crystal, space group, case, functional, remark, result, expt.
lead zirconate titanate 50/50, R3m, "Sn-on-Pb substitution (SnPb), at the 3a Wyckoff position with 9 O nearest neighbours, average distance 2.77 Å", DD-RSH-CAM, -, transition level above valence band (+2/0) 1.50 eV; transition level below conduction band (+2/0) 2.89 eV, -
indium gallium zinc oxide, P2/m, "Li–vacancy defect pair (LiZn–VIn), cation-ordered structure, In site coordinated by 6 O, average distance 2.19 Å, total magnetic moment 2 μB for q = 0 and 1 μB for q = -1", DD-r2SCAN, the same atoms are lower as another defect, transition level above valence band (0/-1) 1.71 eV; transition level below conduction band (0/-1) 2.37 eV, -
2H-MoS2, P63/mmc, K on Mo's site, G₀W₀@r2SCAN + r2SCAN+rVV10 relaxation energies, not converged with the cell's size; a charge may not be stable; a lower state may be missing; a doubtful quasiparticle; not checked against measurements, transition level above valence band (-2/-3) 1.48 eV, -
additional ruthenium atom in the amorphous In₂O₃ matrix, -, average of the lowest-energy sites of the cells, r²SCAN, "not checked against measurements; a learned potential made the glass; charge or spin leaves the guest in some cells; an electronic state is unsure; a charge between them is left out, as it didn't stay on the guest; inside a band", transition level above valence band (+4/0) 1.28 eV, -
diamond cubic elemental silicon, -, "interstitial Mg atom (Mgᵢ), M_tot = 0 μ_B at q = +2, M_tot = 1 μ_B at q = +1", DD-r2SCAN, depends on the cell's size, transition level above valence band (+2/+1) 0.85 eV; transition level below conduction band (+2/+1) 0.29 eV, "Si (Fd-3m): defect level below the conduction band 0.11 eV (for Mg, interstitial Mg, double donor, first donor level, absorption and ESR), defect level below the conduction band 108 meV, or 0.108 eV (single crystal, for Mg, interstitial double donor, neutral Mg0 (0/+), optical absorption)"
zinc-blende GaAs, F-43m, interstitial Cu, r2SCAN with HSE06 band edges + a hydrogenic model with r2SCAN's band mass, "a lower state may be missing; spin-orbit coupling matters here, and is left out; less sure for a partly filled d or f shell", transition level above valence band (+1/0) 1.35 eV; transition level below conduction band (+1/0) 0.01 eV, "GaAs (F-43m): defect level below the conduction band 0.07 eV (for Cu, single donor, interstitial), defect level below the conduction band 0.07 eV (for Cu, interstitial, single donor)"
monoclinic HfO2, P21/c, "Ru on Hf's site, net spin 3 μB at charge +1 and 2 μB at charge 0", r²SCAN, this method missed its lab check, transition level above valence band (+1/0) 1.36 eV; transition level below conduction band (+1/0) 3.22 eV, -
tungstenite (tungsten(IV) sulfide), P6₃/mmc, I-on-S substitution (IS), r2SCAN+rVV10 with HSE06 band edges, a charge may not be stable; this method missed its lab check, transition level above valence band (0/-1) 1.48 eV; transition level below conduction band (0/-1) 0.10 eV, -
wurtzite aluminium nitride, -, "C–Li defect pair (CN–LiAl), lowest-energy configuration for each charge state", HSE, not checked against measurements, transition level above valence band (-1/-2) 2.27 eV; pressure coefficient of the transition level's height above the valence band (-1/-2) 8 meV/GPa; pressure coefficient of the transition level's depth below the conduction band (-1/-2) 36 meV/GPa, -
Se_ad on free-standing puckered single-layer GeSe, -, -, r2SCAN+rVV10 + SOC, one charge is never the lowest in HSE06 (negative U); an unsure charge correction; such values missed their lab check, transition level above valence band (-1/-2) 1.44 eV; transition level below conduction band (-1/-2) 0.12 eV; transition level relative to the vacuum level (-1/-2) -3.53 eV, -
magnesium monoxide, Fm-3m, C-on-Mg substitution (CMg), HSE, the host's gap may be too narrow, transition level above valence band (+2/+1) 3.15 eV; transition level below conduction band (+2/+1) 3.39 eV; transition level above valence band (+1/0) 4.12 eV; transition level below conduction band (+1/0) 2.42 eV; transition level above valence band (0/-2) 4.77 eV; transition level below conduction band (0/-2) 1.77 eV, -
Ge₄Se₃S, P-1, "B-on-Ge substitution (BGe), atomically ordered alloy, substitution at the 2i Wyckoff site, 3 neighbouring Se atoms, average site–Se distance 2.55 Å", r2SCAN+rVV10 with HSE06 band edges, this method missed its lab check, transition level above valence band (+1/-1) 0.99 eV; transition level below conduction band (+1/-1) 0.47 eV, -
Ge substitutional at the Mo site of freestanding single-layer 2H-MoSe₂, -, -, dielectric-dependent range-separated hybrid r2SCAN, such values missed their lab check, transition level above valence band (+1/0) 0.48 eV; transition level below conduction band (+1/0) 1.96 eV; transition level relative to the vacuum level (+1/0) -5.51 eV; transition level above valence band (0/-1) 1.32 eV; transition level below conduction band (0/-1) 1.12 eV; transition level relative to the vacuum level (0/-1) -4.67 eV, -
interstitial O in amorphous In-Ga oxide (In:Ga = 1:1), -, "at a site where it rests at charge 0 as a peroxide ion, with O bonded to In at 2.19 Å, In at 2.24 Å, Ga at 2.33 Å, and O bonded to Ga at 1.87 Å, In at 2.36 Å", r²SCAN, "a learned potential made the glass; not checked against measurements, and a related check on crystals missed; one site in one model", transition level above valence band (0/-2) 0.77 eV, -
wurtzite gallium mononitride, P6₃mc, "Co-on-Ga substitution (CoGa), M_tot = 5 μ_B at q = +1, M_tot = 4 μ_B at q = 0", HSE, -, transition level above valence band (+1/0) 0.09 eV; transition level below conduction band (+1/0) 3.13 eV, -
zinc blende GeSi, -, Bi-on-Ge substitution (BiGe), HSE06 + a hydrogenic model with r2SCAN's band mass, "spin-orbit coupling matters here, and is left out; this method missed its lab check", transition level above valence band (+1/0) 1.07 eV; transition level below conduction band (+1/0) 0.02 eV, -